Calculated properties

crystal  space group  system  functional  barrier for electrons from CdTe by HSE06 [eV]  barrier for holes from CdTe by HSE06 [eV]  limiting barrier from CdTe by HSE06 [eV]
Zn3(BO3)2  Pnnm  (100) surface, against: CdTe  band alignment (HSE06, as a correction to r2SCAN+rVV10)  2.68  0.55  0.55